Calculated properties

1. α-quartz SiO2 (space group P3_221, #154), C_Si, charge +1, spin 1/2, about C1 symmetry, nucleus: O with 2 Si at 1.60 to 1.62 Å, 2.58 Å from the atom with the most spin: HSE06 integrated p spin density inside the atomic PAW sphere 0.044 electrons
2. monoclinic HfO2 (space group P21/c), C on O's site next to N on O's site, charge +2, spin 1/2, on the O site with 3 Hf at a mean 2.08 Å and the O site with 3 Hf at a mean 2.08 Å, about C1 symmetry, nucleus: O with 4 Hf at 2.11 to 2.32 Å, 3.52 Å from the atom with the most spin: HSE06 integrated p spin density inside the atomic PAW sphere 0.007 electrons